Computed values

LDA on r2SCAN+rVV10 geometries gives a short-circuited TiN(111)/Hf<sub>0.5</sub>Zr<sub>0.5</sub>O<sub>2</sub>(001)/TiN(111) capacitor with a polar Pca2_1 film and Ti-terminated electrodes (8 cation planes thick, ordered alloy, rock-salt TiN strained to fit the film, abrupt single-domain model, polarization counted from cubic fluorite, with 1/2 O added for each outermost cation at its top interface, polarized toward the top interface) (remark: not checked against measurements) an out-of-plane electric field in the film (negative if it opposes the polarization) of -1.5 MV/cm.
LDA on r2SCAN+rVV10 geometries gives a short-circuited TiN(111)/HfO<sub>2</sub>(001)/TiN(111) capacitor with a polar Pca2_1 film and Ti-terminated electrodes (8 cation planes thick, rock-salt TiN strained to fit the film, abrupt single-domain model, polarization counted from cubic fluorite, with 1/2 O removed for each outermost cation at its top interface, polarized toward the top interface) (remark: not checked against measurements) an out-of-plane electric field in the film (negative if it opposes the polarization) of -2.6 MV/cm.
RPBE on r2SCAN+rVV10 geometries gives a shorted capacitor of wurtzite ZnO (0001) between Co(0001) electrodes (8 cation planes thick, hcp Co strained to fit the film, abrupt single-domain model) (remark: not checked against measurements; an electrode reconstructed; carriers spilled into the film in r2SCAN+rVV10, so barriers and fields reflect a pinned band edge, not the interface) an out-of-plane electric field in the film (negative if it opposes the polarization) of 4.5 MV/cm.
RPBE on r2SCAN+rVV10 geometries gives a ferroelectric Pca2_1 Hf<sub>0.5</sub>Zr<sub>0.5</sub>O<sub>2</sub>(001) film sandwiched between Ni(111) electrodes under short-circuit conditions (8 cation planes thick, ordered alloy, fcc Ni strained to fit the film, abrupt single-domain model, polarization counted from cubic fluorite) (remark: not checked against measurements) an out-of-plane electric field in the film (negative if it opposes the polarization) of 3.9 MV/cm.